Computed values

Task: estimate the DFT-PBEsol result for L11 PdPt (-3% (0001) biaxial strain, out-of-plane dimension fixed).
Answer: softest optical mode frequency at q = 0 (negative if unstable) 108.0 cm⁻¹

Task: estimate the DFT-PBE result for Ba2ZrSnO6 (P4/mmm).
Answer: density ρ 6.452 g/cm³, mean nearest-neighbor separation 2.270 Å, a-axis lattice constant 4.224 Å, length of lattice vector c 8.377 Å and mean distance d_avg of the 6 nearest atoms from the Sn site 2.100 Å

Q: What does DFT-r2SCAN give for KI (Fm-3m, no. 225)?
A: The density ρ is 3.091 g/cm³, the mean nearest-neighbor separation is 3.546 Å, the a-axis lattice constant is 7.092 Å and the mean distance d_avg of the 6 nearest atoms from the I site is 3.546 Å.
As measured, KI (Fm-3m) has a density of 3.12 g/cm³ (cubic, 298 K) and a = 7.066 Å (starting material, X-ray diffraction).

Task: estimate the HSE06@PBE result for LiSrP (P-62m) (on the lattice of LiBaP).
Answer: computed VBM–CBM gap 2.21 eV